Calculated properties

hybrid DFT (HSE06) predicts that the polar Pca2₁ phase of HfO2 with 12.5 cat.% Sc and 6.25 cat.% Mo (0 GPa, Hf26Sc4Mo2O64 quasirandom supercell, single configuration) (remark: not checked against measurements) has a ⟨ε∞⟩ of 4.54. hybrid DFT (HSE06) predicts that monoclinic (P21/c) Hf0.5Zr0.5O2 with S on 1.56% of the anion sites (stress-free, one quasi-random Hf16Zr16O63S cell) (remark: not checked against measurements) has a ⟨ε∞⟩ of 4.50.